Computed values

According to r2SCAN+rVV10, the rhombohedral CdGaSbSe(01-18) surface (R3m) (terminated by Se over CdGaSb, from the bulk band edges) has an ionization potential of 5.12 eV. At the HSE06 level, the (210) face of cubic sodium hydride (NaH) (Fm-3m) (terminated by half a layer of NaH over NaH, from the bulk band edges) shows an ionization potential of 5.04 eV. According to r2SCAN+rVV10, the sulvanite Cu3NbTe4(100) surface (terminated by half a layer of Cu over 2 Te, from the bulk band edges) has an ionization potential of 4.54 eV. At the r2SCAN+U level, the rhombohedral SrNi2(AsO4)2(01-12) surface (R-3) (terminated by O over Ni, from the bulk band edges) shows an ionization potential of 7.18 eV. According to HSE06, the hexagonal tungsten silicide(10-10) surface (P6_222) (terminated by W over 2 Si, from the bulk band edges) has an ionization potential of 4.05 eV. According to r2SCAN+U, the (112) surface of orthorhombic CrVO4 (Cmcm) (ending in half a plane of O over half a plane of O and O, from the bulk band edges) has an ionization potential of 7.97 eV. At the HSE06 level, the (11-20) surface of BaGeF6 (R-3m) (ending in 2 F over BaGeF2, from the bulk band edges) shows an ionization potential of 10.73 eV. At the r²SCAN level, the (10-2) face of monoclinic lanthanum scandium borate (LaSc3(BO3)4) (C2/c) (terminated by half a layer of B4O12 over LaSc3, from the bulk band edges) shows an ionization potential of 7.59 eV. At the r2SCAN+rVV10 level, the monoclinic C6H8CdI2N4(100) surface (C2/c) (terminated by H over C, from the bulk band edges) shows an ionization potential of 4.87 eV. At the r2SCAN+rVV10 level, the orthorhombic CsTbSiS4(001) surface (P2_12_12_1) (terminated by Cs over S, from the bulk band edges) (remark: 4f levels left out) shows an ionization potential of 3.97 eV. At the HSE06 level, the orthorhombic Al3O3N(100) surface (Pnma) (terminated by half a layer of Al2O2 over AlON, from the bulk band edges) shows an ionization potential of 6.55 eV. At the r2SCAN+U level, the (101) face of purpurite (manganic phosphate) (terminated by 2 O over O, from the bulk band edges) shows an ionization potential of 8.06 eV. At the HSE06 level, the (001) surface of YZr4O9 (P1) (ending in O over Zr and O, from the bulk band edges) shows an ionization potential of 2.80 eV. According to r²SCAN, the tetragonal Cd4BeS5(100) surface (I-4) (terminated by Cd over S, from the bulk band edges) has an ionization potential of 6.33 eV. According to r2SCAN+U, the (100) face of monoclinic manganese(III) hydrogen diphosphate (MnHP2O7) (P2_1/c) (terminated by Mn over half a layer of O, half a layer of O and PO, from the bulk band edges) has an ionization potential of 7.78 eV. At the r²SCAN level, the orthorhombic CaSn2O4(011) surface (Imma) (terminated by half a layer of Ca over Sn, from the bulk band edges) shows an ionization potential of 3.35 eV.